DFT results

## a-InGaZnO4 obtained at a quenching rate of 3 K ps⁻¹, O atom (bonded to 1 In and 2 Ga; 2.77 Å from the defect) at an O vacancy (charge 0; the missing O was bonded to 2 In and 1 Ga; nearest metals Ga at 1.6 Å, In at 1.8 Å, In at 2.4 Å, Ga at 3.3 Å and Zn at 3.4 Å)
r2SCAN meta-GGA results
remark: such values missed their lab check; a learned potential made the glass
C_Q (e²qQ/h) of ¹⁷O: 4.86 MHz
electric field gradient asymmetry parameter: 0.54